Compound & System & Functional & Remark & Result \\
\hline
Ru(0001) surface with a monolayer of hydrogen adsorbed at fcc hollow sites & F atom (in HF, which has no bond to the surface; bonded to H) of reacted atomic F (turned into HF (with H from the slab, with no bond to the surface)), adsorbed at an areal density of 0.99/nm² & r2SCAN+rVV10 & other products may be lower & internuclear distance of the fluorine-hydrogen bond 0.94 angstrom; height z (z = 0 at the top heavy atom of the adsorbate-free surface) 3.1 angstrom \\
4H-SiC(0001) slab with one H atom bonded to each top-layer Si atom & F atom (in HF, which has no bond to the surface; bonded to H; donating an H bond to F) of reacted XeF2 (split into Xe (with no bond to the surface), HF (with H from the slab, with no bond to the surface) and F (on Si)), adsorbed at an areal density of 1.02/nm² & r2SCAN+rVV10 & other products may be lower & internuclear distance of the fluorine-hydrogen bond 0.93 angstrom; H···F distance of the donated hydrogen bond 1.79 angstrom; height z (z = 0 at the top heavy atom of the adsorbate-free surface) 3.6 angstrom \\
gaseous hydrogen fluoride (HF) & F atom (bonded to H), isolated molecule & r2SCAN+rVV10 & - & internuclear distance of the fluorine-hydrogen bond 0.92 angstrom \\